triclinic Co3O2F4 [P-1, No. 2] by r²SCAN+U => mean Bader basin volume (Co) 8.2 Å³, mean Bader basin volume (O) 12.5 Å³, mean Bader basin volume (F) 12.0 Å³
YMg5Ag2 [Immm] by r²SCAN => reflectance (450 nm) 67 %, reflectance (550 nm) 69 %, reflectance (633 nm) 69 %, reflectance (650 nm) 69 %
trigonal FrK2H3 [P-3m1, No. 164] by r²SCAN+rVV10 shifted to the HSE06 gap => refractive index at long wavelengths 1.70, electronic permittivity 2.87, refractive index at 589 nm 1.76, birefringence at long wavelengths 0.007, birefringence at 589 nm 0.011, Abbe number 14
cubic HfRhCu4 [F-43m, No. 216] by r²SCAN => states at the Fermi level per eV per atom of its element (Hf 5d) 1.51, states at the Fermi level per eV per atom of its element (Rh 4d) 0.55, states at the Fermi level per eV per atom of its element (Cu 3d) 0.24
K2SrNpF8 [Pmmm] by r²SCAN+U => magnetisation 0.17 T
AgMgPO4 [P-1] by r²SCAN => bulk over shear modulus 1.86, longitudinal sound speed 5.01 km/s, transverse sound speed 2.80 km/s, mean sound speed 3.12 km/s, Debye temperature 410 K, minimum lattice thermal conductivity 1.2 W/(m K)
rhombohedral Y5S4 [R-3m, No. 166] by r²SCAN => volume 22.8 Å³ per atom
monoclinic Na3AgF7 [Cm, No. 8] by r²SCAN => energy of formation -2.08 eV per atom
hexagonal Pd3AgAu3 [P63/m, No. 176] by r²SCAN => permittivity at 633 nm (ε1) -6.5, permittivity at 633 nm (ε2) 19
CsBiBe2Br8 [R-3] by r²SCAN+rVV10 => mean electron mass 3.00 electron masses
orthorhombic PuAl2Si2 [Imma, No. 74] by r²SCAN => net moment 0.00 μB per atom
cubic BaMg3Cu [Pm-3m, No. 221] by r²SCAN => interband ε2 (0.5 eV) 22, interband ε2 (0.75 eV) 18, interband ε2 (1 eV) 19, interband ε2 (1.25 eV) 21, interband ε2 (1.5 eV) 23, interband ε2 (2 eV) 22
orthorhombic NaMnScTe3 [Cmcm, No. 63] by r²SCAN+rVV10 => energy of formation -1.08 eV per atom
SrSb2O4 [C2/m], 121Sb Mössbauer spectrum by r²SCAN+rVV10 => mean isomer shift against InSb -2.34 mm/s
perovskite ThTaN3 by r²SCAN => elastic constant (C11) 521 GPa, elastic constant (C12) 128 GPa, elastic constant (C44) 126 GPa
orthorhombic YCoGa4 [Pmma, No. 51] by r²SCAN => mean interband ε2 from 800 to 2500 nm 31